Calculated properties

## scheelite-type LuVO4 (space group I41/a)
r²SCAN+U results
E<sub>form</sub>: -3.16 eV per atom

## triclinic ordered AsCl<sub>6</sub>Br (space group P-1)
PBE+D3 results
E<sub>form</sub>: -0.45 eV per atom

## trigonal PbMnTeO<sub>6</sub> (space group P312)
r2SCAN results
E<sub>form</sub>: -1.52 eV per atom

## orthorhombic HoScPd (space group Pnma)
r2SCAN results
E<sub>form</sub>: -0.68 eV per atom